Computed values

* CuInTe2 [C2/m, no. 12], biaxial ε∥ = +0.5%, (100) plane: DFT (PBE) density of states within about 0.2 eV of the Fermi level 0.660 states/eV per atom, mean Fermi velocity 5.688 10⁵ m/s, energy relative to the unstrained cell 0.174 meV/atom, mean in-plane stress, positive in tension 0.367 GPa
* TaMn3Zn4 [Cmmm], +1.5% biaxial strain in the (100) plane: DFT (PBEsol) calculated band gap 0.0 eV